Calculated properties

| Compound | Symmetry | Method | Result |
|---|---|---|---|
| SrMn₄S₈ | R3̄m | r²SCAN | electric field gradient (EFG) Vzz at strontium nuclei -8.39 ×10²¹ V/m²; ηQ(Sr) 0.00; magnitude of the Sr quadrupole coupling constant 61.9 MHz; Sr NQR frequency ν_NQR (highest line) 10.3 MHz |
| Ba₂MgMo₄O₁₀(SeO₃)₄ | P1 | r2SCAN+U | bulk modulus B 48 GPa |
| Ti₂Zn₂Ga | Cmmm | r²SCAN | per-atom electron population of the occupied Ti(3d) states 3.1; occupied Ti 3d band center relative to the Fermi level -1.38 eV; per-atom electron population of the occupied Zn(3d) states 10; occupied Zn 3d band center relative to the Fermi level -7.38 eV; per-atom electron population of the occupied Ga(4s) states 1.1; occupied Ga 4s band center relative to the Fermi level -6.94 eV |
| ErHg₃ | P6₃/mmc | r²SCAN | free-carrier plasma frequency 5.43 eV; Fermi velocity vF (rms) 7.78 ×10⁵ m/s; ρλ 13.6 ×10⁻¹⁶ Ω m²; plasma frequency along the direction where it is lowest 5.17 eV; maximum plasma energy ħω_p 5.55 eV; ρ0λ along the best axis 13.1 ×10⁻¹⁶ Ω m² |
| La₃Au₂Si₃ | Cmcm | r²SCAN | free-carrier plasma frequency 2.06 eV; Fermi velocity vF (rms) 2.17 ×10⁵ m/s; ρλ 27.0 ×10⁻¹⁶ Ω m²; plasma frequency along the direction where it is lowest 1.70 eV; maximum plasma energy ħω_p 2.44 eV; ρ0λ along the best axis 19.6 ×10⁻¹⁶ Ω m² |
| MgPd₃As | C2/m | r²SCAN | elastic constant C44 61.4 GPa; elastic constant C55 24.3 GPa; elastic constant C66 58.6 GPa; elastic constant C15 7.7 GPa; elastic constant C25 3.3 GPa; elastic constant C35 -5.8 GPa |
| V₄Rh | C2/m | r²SCAN | elastic constant C46 -11.7 GPa |
| Cs₄HgAs₂ | R3̄m | r2SCAN+rVV10 | Pugh's ratio B/G 2.53; longitudinal wave speed cL 2.19 km/s; transverse speed of sound 1.11 km/s; average sound velocity 1.25 km/s; θ_Debye 103 K; minimum lattice thermal conductivity κ_min 0.19 W m⁻¹ K⁻¹ |